First-principles data

Within r²SCAN, SrRh3O6 (C2/m, #12) is found to have a calculated band gap of 0.00 eV.
Within r²SCAN+rVV10, Pt8Cu3Ag5 (R-3m, #166) is found to have a volume of 14.9 Å³ per atom.
Gd3GeO5N (Cmc21, #36) was studied in r²SCAN, where its bulk modulus equals 141 GPa.
KGa2TiSbO8 (P42/m, #84) (face: (1 2 2)) was studied in r²SCAN, where its share of the equilibrium shape on {122} equals 26 %.